Computed values

LaAgOTe [P3m1] was studied in MACE-MPA-0 (machine-learned potential), where its formation energy equals -1.57 eV/atom.

ordered Cs₀.₅Rb₀.₅CaCl₃ [P4/mmm] (in the CsRbPb₂Cl₆ lattice) was studied in PBEsol, where its mean distance to the nearest neighbour equals 3.032 Å and its mean distance from the Ca site to its 6 nearest neighbours equals 2.803 Å.

In₃Cu₅O₄ [C2/m] was studied in PBE+D3(BJ) (remark: doubtful: it includes the strain energy of another functional's geometry), where its formation energy equals -0.32 eV/atom.

Within HSE06, GeBiSb3Se7 [P3m1] (remark: doubtful: the step to a band edge, which was taken from another method's bands, may not hold here) is found to have a calculated band gap of 0.29 eV.

rutile SnO₂ [P4₂/mnm] was studied in PET-MAD-S 1.6 (machine-learned potential), where its lowest optical phonon at the zone centre (negative if imaginary) equals 114.5 cm⁻¹.

Within PBE, HfTiGe2 [R-3m] is found to have a volume of 18.8 Å³/atom.

Within SevenNet-l3i5 (machine-learned potential), SnTiC₂ [R3̄m] is found to have a volume of 11.7 Å³/atom.

Within PET-OMat-S (machine-learned potential), GaAl₆Sb₇ [I4̄m2] is found to have a formation energy of -0.15 eV/atom.

ordered MgSe₀.₂₅Te₀.₇₅ [R3m] was studied in PET-MAD-S 1.6+D3(BJ) (machine-learned potential), where its volume equals 31.2 Å³/atom.

Within PBEsol, ordered In₀.₅Al₀.₅Sb [P3m1] (+1.5% uniaxial deformation along [112̄0]) is found to have a calculated band gap of 0.33 eV.

ordered Ga₀.₅Al₀.₅ [R3̄m] ((0001) plane strained biaxially by -1%) was studied in rSCAN, where its calculated band gap equals 0.00 eV.

Within PBE, Tl2ZnSnS4 [C2/m] is found to have a density of 6.181 g/cm³, a mean distance to the nearest neighbour of 2.688 Å, a lattice constant a of 15.84 Å, a lattice constant b of 3.783 Å, a lattice constant c of 6.515 Å and a β of the conventional cell of 97.00 °.

Within PBE, ordered ZnSe₀.₅Te₀.₅ [P3m1] (remark: without LO-TO splitting) is found to have a highest zone-center phonon of 197 cm-1.

H₄SnN₂F₂ [C2/m] was studied in rev-vdW-DF2 (remark: doubtful), where its hole mass (harmonic mean over directions) equals 1.027 m_e.

ordered InGa₀.₅Al₀.₅O₃ [Cm] was studied in MACE-MPA-0 (machine-learned potential), where its formation energy equals -2.03 eV/atom.

Within SCAN, inverse Heusler Mn2CoGe [F-43m] (+1% uniaxial strain along [001]) (remark: doubtful) is found to have a density of states within about 0.2 eV of the Fermi level of 0.440 states/eV per atom, a mean Fermi velocity of 2.818 10⁵ m/s, a spin polarisation near the Fermi level of 97.42 % and a largest spin moment on one atom of 3.210 μB.